At the PET-MAD, in a cluster expansion on structures that the potential relaxed and DFT didn't level, Li2HgGeO4 in Pmn21 (pair: Hg Li) (remark: or higher) shows a temperature for complete loss of chemical long-range order from an MLIP cluster expansion (CE) of 4000 K.